Simulation summary

r2SCAN meta-GGA predicts that a Zn atom (bonded to 3 O and 1 H; to 4 O without the defect; 1.84 Å from the defect) at an O vacancy holding one H (charge +1; as H on metal; the missing O was bonded to 1 Ga and 3 Zn; nearest metals Ga at 1.8 Å, Zn at 2.3 Å, Zn at 2.4 Å, Zn at 2.5 Å and Zn at 3.6 Å) in amorphous gallium zinc oxide with an atomic Ga:Zn ratio of 1:2 (remark: such values missed their lab check; a learned potential made the glass; the sign means little, as η is near 1) has a zinc-67 quadrupolar coupling C_Q of -26.0 MHz and an electric-field-gradient (EFG) asymmetry η of 0.99.